{"compound": "amorphous gallium zinc oxide with an atomic Ga:Zn ratio of 1:1", "system": "O atom (bonded to 3 Ga; 2.56 Å from the defect) at interstitial H (charge -1; as H on metal; nearest metals Zn at 1.7 Å, Ga at 1.8 Å, Zn at 2.6 Å, Ga at 2.7 Å and Zn at 2.7 Å)", "method": "r2SCAN", "remark": "not checked against measurements; a learned potential made the glass; usually not the lowest form at this charge; without the cell's charged background, about 0.2 eV higher per unit of positive charge; with the core hole its sign may differ", "initial-state O 1s binding-energy shift (relative to its element's mean in the defect-free film) [eV]": 0.26, "initial-state O 1s binding-energy shift (relative to the same atom without the defect) [eV]": -0.31}
{"compound": "amorphous gallium zinc oxide with an atomic Ga:Zn ratio of 1:2", "system": "O atom (neighbours Ga at 1.92 Å (which has 4 O), Zn at 1.99 Å (4 O), Zn at 2.00 Å (4 O), Zn at 2.01 Å (4 O)), melt-quench model no. 7, without defects", "method": "r2SCAN", "remark": "not checked against measurements; a learned potential made the glass", "initial-state O 1s binding-energy shift (relative to its element's mean in the defect-free film) [eV]": 0.17}
{"compound": "amorphous oxide with a metal composition of In:Ga:Zn = 10:1:1", "system": "O atom (bonded to 4 In; 3.06 Å from the defect) at an O vacancy (charge 0; the missing O was bonded to 3 In; nearest metals In at 2.1 Å, In at 2.2 Å, In at 2.8 Å, In at 3.6 Å and In at 3.6 Å)", "method": "r2SCAN", "remark": "not checked against measurements; a learned potential made the glass; it may ionize in a larger cell; includes a lasting rearrangement of the glass; with the core hole its sign may differ", "initial-state O 1s binding-energy shift (relative to its element's mean in the defect-free film) [eV]": -0.23, "initial-state O 1s binding-energy shift (relative to the same atom without the defect) [eV]": -0.09}
{"compound": "amorphous indium gallium oxide with an atomic In:Ga ratio of 2:1", "system": "O atom (bonded to 3 In; 2.76 Å from the defect) at two interstitial H from a split H2 (charge 0; as one H on metal and a hydroxyl; the metals nearest to either H are In at 1.8 Å, Ga at 2.6 Å, In at 2.7 Å, In at 2.7 Å and In at 2.8 Å)", "method": "r2SCAN", "remark": "not checked against measurements; a learned potential made the glass; with the core hole its sign may differ", "initial-state O 1s binding-energy shift (relative to its element's mean in the defect-free film) [eV]": 0.06, "initial-state O 1s binding-energy shift (relative to the same atom without the defect) [eV]": -0.12}
{"compound": "amorphous oxide with a metal composition of In:Ga:Zn = 1:1:4", "system": "O atom (bonded to 1 In, 1 Ga and 2 Zn; to 1 Ga and 2 Zn without the defect; 3.33 Å from the defect) at interstitial H (charge -1; as a hydroxyl; nearest metals Zn at 2.4 Å, Ga at 2.6 Å, Zn at 2.6 Å, Ga at 2.7 Å and Zn at 2.8 Å)", "method": "r2SCAN", "remark": "not checked against measurements; a learned potential made the glass; the structure isn't a minimum in HSE06; it may ionize in a larger cell; metals trap two of the electrons, and in HSE06 such forms are almost never as stable as charge +1; includes a lasting rearrangement of the glass; without the cell's charged background, about 0.2 eV higher per unit of positive charge; with the core hole its sign may differ", "initial-state O 1s binding-energy shift (relative to its element's mean in the defect-free film) [eV]": -0.36, "initial-state O 1s binding-energy shift (relative to the same atom without the defect) [eV]": 0.12}
{"compound": "a-InGaZnO4 at a low density of 5.53 g/cm³", "system": "O atom (bonded to 3 In; to 3 In and 1 Zn without the defect; 2.47 Å from the defect) at an O vacancy with one H 2.5 Å away (charge -1; as H on metal; the missing O was bonded to 4 In; the metals nearest to the vacant site are In at 1.9 Å, In at 2.0 Å, In at 2.5 Å, In at 2.7 Å and Ga at 3.6 Å)", "method": "r2SCAN", "remark": "not checked against measurements; a learned potential made the glass; metals trap two of the electrons, and in HSE06 such forms are almost never as stable as charge +1; includes a lasting rearrangement of the glass; without the cell's charged background, about 0.2 eV higher per unit of positive charge; with the core hole its sign may differ", "initial-state O 1s binding-energy shift (relative to its element's mean in the defect-free film) [eV]": -0.34, "initial-state O 1s binding-energy shift (relative to the same atom without the defect) [eV]": 0.02}
{"compound": "amorphous oxide with a metal composition of In:Ga:Zn = 2:1:2", "system": "O atom (bonded to 2 In and 1 Ga; 3.25 Å from the defect) at interstitial H (charge -1; as a hydroxyl; nearest metals In at 2.6 Å, In at 2.7 Å, Ga at 2.7 Å, In at 2.8 Å and In at 3.0 Å)", "method": "r2SCAN", "remark": "not checked against measurements; a learned potential made the glass; it may ionize in a larger cell; metals trap two of the electrons, and in HSE06 such forms are almost never as stable as charge +1; includes a lasting rearrangement of the glass; without the cell's charged background, about 0.2 eV higher per unit of positive charge; with the core hole its sign may differ", "initial-state O 1s binding-energy shift (relative to its element's mean in the defect-free film) [eV]": 0.13, "initial-state O 1s binding-energy shift (relative to the same atom without the defect) [eV]": -0.21}
{"compound": "amorphous oxide with a metal composition of In:Ga:Zn = 5:1:6", "system": "O atom (bonded to 1 In, 1 Ga and 1 Zn; 3.25 Å from the defect) at an O vacancy holding two H (charge 0; as one H on metal and a hydroxyl; the missing O was bonded to 2 In and 1 Ga; nearest metals Ga at 1.9 Å, In at 2.3 Å, In at 2.5 Å, Zn at 3.2 Å and Zn at 3.8 Å)", "method": "r2SCAN", "remark": "not checked against measurements; a learned potential made the glass; it may ionize in a larger cell; with the core hole its sign may differ", "initial-state O 1s binding-energy shift (relative to its element's mean in the defect-free film) [eV]": -0.26, "initial-state O 1s binding-energy shift (relative to the same atom without the defect) [eV]": -0.07}
{"compound": "amorphous gallium zinc oxide with an atomic Ga:Zn ratio of 5:1", "system": "O atom (bonded to 3 Ga; 3.66 Å from the defect) at interstitial H (charge +1; as a hydroxyl; nearest metals Ga at 2.3 Å, Ga at 2.4 Å, Ga at 2.5 Å, Ga at 2.6 Å and Ga at 3.4 Å)", "method": "r2SCAN", "remark": "not checked against measurements; a learned potential made the glass; includes a lasting rearrangement of the glass; without the cell's charged background, about 0.2 eV higher per unit of positive charge; with the core hole its sign may differ", "initial-state O 1s binding-energy shift (relative to its element's mean in the defect-free film) [eV]": 0.08, "initial-state O 1s binding-energy shift (relative to the same atom without the defect) [eV]": 0.24}
{"compound": "amorphous In-Ga oxide (In:Ga = 1:2)", "system": "O atom (bonded to 2 In and 1 Ga; to 1 In and 2 Ga without the defect; 3.01 Å from the defect) at an O vacancy (charge 0; the missing O was bonded to 3 Ga; nearest metals Ga at 1.4 Å, Ga at 1.6 Å, Ga at 2.3 Å, In at 3.2 Å and In at 3.7 Å)", "method": "r2SCAN", "remark": "not checked against measurements; a learned potential made the glass; includes a lasting rearrangement of the glass; with the core hole its sign may differ", "initial-state O 1s binding-energy shift (relative to its element's mean in the defect-free film) [eV]": -0.45, "initial-state O 1s binding-energy shift (relative to the same atom without the defect) [eV]": -0.66}
{"compound": "amorphous indium zinc oxide with an atomic In:Zn ratio of 5:1", "system": "O atom (bonded to 4 In; 3.34 Å from the defect) at an O vacancy with one H 2.3 Å away (charge -1; as H on metal; the missing O was bonded to 1 In and 2 Zn; the metals nearest to the vacant site are Zn at 1.5 Å, Zn at 1.6 Å, In at 1.8 Å, In at 3.0 Å and In at 3.7 Å)", "method": "r2SCAN", "remark": "not checked against measurements; a learned potential made the glass; it may ionize in a larger cell; metals trap two of the electrons, and in HSE06 such forms are almost never as stable as charge +1; without the cell's charged background, about 0.2 eV higher per unit of positive charge; with the core hole its sign may differ", "initial-state O 1s binding-energy shift (relative to its element's mean in the defect-free film) [eV]": -0.05, "initial-state O 1s binding-energy shift (relative to the same atom without the defect) [eV]": -0.02}
{"compound": "amorphous In-Ga-Zn oxide (In:Ga:Zn = 1:2:1)", "system": "O atom (bonded to 3 In and 1 Ga; to 2 In and 1 Ga without the defect; 2.92 Å from the defect) at an O vacancy holding two H (charge 0; as two H on metals; the missing O was bonded to 2 In, 1 Ga and 1 Zn; nearest metals Zn at 2.1 Å, In at 2.2 Å, Ga at 2.3 Å, In at 2.4 Å and In at 3.3 Å)", "method": "r2SCAN", "remark": "not checked against measurements; a learned potential made the glass; with the core hole its sign may differ", "initial-state O 1s binding-energy shift (relative to its element's mean in the defect-free film) [eV]": -0.11, "initial-state O 1s binding-energy shift (relative to the same atom without the defect) [eV]": 0.15}
{"compound": "amorphous oxide with a metal composition of In:Ga:Zn = 2:1:3", "system": "O atom (bonded to 2 In, 1 Ga and 1 Zn; 2.77 Å from the defect) at an O vacancy holding one H (charge -1; as H on metal; the missing O was bonded to 2 In and 1 Ga; nearest metals In at 1.9 Å, Ga at 1.9 Å, In at 2.4 Å, Zn at 2.6 Å and Zn at 3.3 Å)", "method": "r2SCAN", "remark": "not checked against measurements; a learned potential made the glass; it may ionize in a larger cell; metals trap two of the electrons, and in HSE06 such forms are almost never as stable as charge +1; without the cell's charged background, about 0.2 eV higher per unit of positive charge; with the core hole its sign may differ", "initial-state O 1s binding-energy shift (relative to its element's mean in the defect-free film) [eV]": 0.44, "initial-state O 1s binding-energy shift (relative to the same atom without the defect) [eV]": -0.07}
{"compound": "amorphous gallium zinc oxide with an atomic Ga:Zn ratio of 2:1", "system": "O atom (bonded to 3 Ga; 2.65 Å from the defect) at interstitial H (charge -1; as H on metal; nearest metals Ga at 1.6 Å, Ga at 2.0 Å, Ga at 2.5 Å, Ga at 3.1 Å and Zn at 3.4 Å)", "method": "r2SCAN", "remark": "not checked against measurements; a learned potential made the glass; usually not the lowest form at this charge; without the cell's charged background, about 0.2 eV higher per unit of positive charge; with the core hole its sign may differ", "initial-state O 1s binding-energy shift (relative to its element's mean in the defect-free film) [eV]": 0.66, "initial-state O 1s binding-energy shift (relative to the same atom without the defect) [eV]": 0.00}
{"compound": "amorphous oxide with a metal composition of In:Ga:Zn = 1:4:1", "system": "O atom (bonded to 1 In and 2 Ga; 2.84 Å from the defect) at an O vacancy (charge 0; the missing O was bonded to 3 Ga; nearest metals Ga at 1.2 Å, Ga at 1.7 Å, Ga at 3.0 Å, Zn at 3.1 Å and Ga at 3.5 Å)", "method": "r2SCAN", "remark": "not checked against measurements; a learned potential made the glass; with the core hole its sign may differ", "initial-state O 1s binding-energy shift (relative to its element's mean in the defect-free film) [eV]": 0.38, "initial-state O 1s binding-energy shift (relative to the same atom without the defect) [eV]": 0.08}
{"compound": "amorphous oxide with a metal composition of In:Ga:Zn = 3:1:1", "system": "O atom (bonded to 2 In and 1 Ga; 3.30 Å from the defect) at an O vacancy (charge +2; the missing O was bonded to 3 In and 1 Zn; nearest metals In at 2.2 Å, In at 2.4 Å, Zn at 2.7 Å, In at 2.7 Å and Zn at 2.9 Å)", "method": "r2SCAN", "remark": "not checked against measurements; a learned potential made the glass; without the cell's charged background, about 0.2 eV higher per unit of positive charge; with the core hole its sign may differ", "initial-state O 1s binding-energy shift (relative to its element's mean in the defect-free film) [eV]": -0.05, "initial-state O 1s binding-energy shift (relative to the same atom without the defect) [eV]": -0.03}